Calculated properties

PBE gives NaMgAs (P4/nmm) a theoretical smallest direct gap of 1.058 eV. PBEsol gives tetragonal CdPbS₂ (#115) (lattice fixed to that of CdHgS₂) a mean electron mass of 0.44 m_e. PBE predicts that monoclinic B₂PN (#8) has a hole mass (harmonic mean over directions) of 0.490 m_e. PBEsol gives fluorite-type SrBr₂ (remark: without LO-TO splitting) a top optical phonon of 113 cm-1. r2SCAN+rVV10 predicts that Sc2PC2 (I4/mmm) has an energy of formation of -0.6 eV/atom. WC predicts that rock-salt BaTe (Fm-3m) (+1% biaxial strain in the (110) plane) has a theoretical band gap of 1.5 eV. r2SCAN gives PtGa (P213) a density of states within about 0.2 eV of the Fermi level of 0.197 states/eV per atom. PET-OMAD-S (machine-learned potential) gives hexagonal RuIr (#187) a volume of 14 Å³/atom.